Calculated properties

barite-type BaBeF₄ (100), Ba-terminated, with F beneath, from the bulk band edges by hybrid DFT (HSE06) -> EA -1.75 eV
O₄SrY₂ (130) (Cmcm), SrO-terminated, with 2 O beneath, from the bulk band edges by DFT (r2SCAN) -> EA 0.97 eV
Cl₄K₂Zn (110) (Pna2₁), terminated by 2 Cl, with K beneath, from the bulk band edges by r²SCAN+rVV10 -> EA 1.58 eV
H₆Li₃Rh (100) (Pnma), Li-terminated, with LiH₂ beneath, from the bulk band edges by DFT (r2SCAN) -> EA 2.81 eV
O₆RhSr₄ (101̄1) (R3̄c), Sr-terminated, with 2 O beneath, from the bulk band edges by DFT (r2SCAN) -> EA 3.08 eV
F₃La (112̄0) (P6₃cm), terminated by half a layer of F, with F beneath, from the bulk band edges by hybrid DFT (HSE06) -> EA 0.18 eV
Rb4CaBr6 (R-3c), (10-11) surface, ending in Rb over Br, from the bulk band edges by r²SCAN+rVV10 -> EA 1.40 eV
CoO₆Sr₃Y (011̄2) (R3̄c), terminated by half a layer of Co, with O beneath, from the bulk band edges by r²SCAN+U -> EA 1.64 eV
CaNbO₈P₂ (001) (C2/m), terminated by half a layer of Ca, with O beneath, from the bulk band edges by DFT (r2SCAN) -> EA 1.87 eV
chalcostibite CuSbS2 (Pnma), (102) surface, ending in S over 2 Cu, from the bulk band edges by hybrid DFT (HSE06) -> EA 3.83 eV; vs observed: CuSbS2 (Pnma): electron affinity = 3.43 eV (XPS)
AsCuNa₂ (100) (Cmcm), Na-terminated, with CuAs beneath, from the bulk band edges by DFT (r2SCAN) -> EA 1.53 eV
SSr₃Te₂ (101̄2) (P3̄m1), SSr3Te2-terminated, with SSr3Te2 beneath, from the bulk band edges by hybrid DFT (HSE06) -> EA 2.31 eV
Be₂SeTe (100) (P4̄m2), BeTe-terminated, with BeSe beneath, from the bulk band edges by DFT (r2SCAN) -> EA 3.43 eV
BaF₁₂V₂ (001) (C2), F-terminated, with F and F beneath, from the bulk band edges by r²SCAN+rVV10 -> EA 6.91 eV
C18H10Cl8CuF4N2S2 (P-1), (10-1) surface, ending in H over Cl, from the bulk band edges by r²SCAN+rVV10 -> EA 4.14 eV
AsCa₃N (001) (Pnma), terminated by 2 Ca, with Ca beneath, from the bulk band edges by DFT (r2SCAN) -> EA 0.67 eV
AlGeTe3 (P-31m), (0001) surface, ending in 3 Te over Ge, from the bulk band edges by r²SCAN+rVV10 -> EA 4.17 eV
α-Mg2V2O7 (P21/c), (10-1) surface, ending in O over O, O and MgV, from the bulk band edges by DFT (r2SCAN) -> EA 4.69 eV
GeNi₃S₄ (100) (C2), S-terminated, with S and 2 Ni beneath, from the bulk band edges by DFT (r2SCAN) -> EA 5.46 eV
BaO₅Ti₂ (001) (C2/m), terminated by half a layer of Ba, with O beneath, from the bulk band edges by DFT (r2SCAN) -> EA 2.19 eV
Cl₁₂CoSc₇ (314̄2) (R3̄), Sc-terminated, with CoSc₅Cl₁₂ beneath, from the bulk band edges by DFT (r2SCAN) -> EA 3.40 eV
AgGaO₄Zn₂ (101) (I4̄2m), terminated by half a layer of Ag, with O beneath, from the bulk band edges by DFT (r2SCAN) -> EA 5.34 eV
Y(SeO3)F (P21/m), (100) surface, ending in F over Se, from the bulk band edges by DFT (r2SCAN) -> EA 3.40 eV
trigonal Mo₂O₈Zr (0001) (P3̄1c), terminated by 3 O, with 3 Mo beneath, from the bulk band edges by r²SCAN+rVV10 -> EA 5.62 eV